With transition-state theory on r2SCAN+rVV10 (no better than guessing on published processes), we obtain for the initial uptake of tetrakis(tert-butoxo)hafnium with no inhibitor on bare Cu(111) vs. amorphous Si3N4 with 4.3 F and 4.3 NH per nm² (at 10 Pa precursor) (remark: this method missed its lab check on sticking probabilities; first steps on ideal surfaces, not a film's selectivity; one patch of a glass that a learned potential made; the slab has a lower form; this approach missed its lab check on selectivity) a decadic logarithm of the precursor uptake rate on Cu(111) divided by that on fluorinated Si3N4 at 150 °C of 2.6 and a decadic logarithm of the precursor uptake rate on Cu(111) divided by that on fluorinated Si3N4 at 250 °C of 2.9.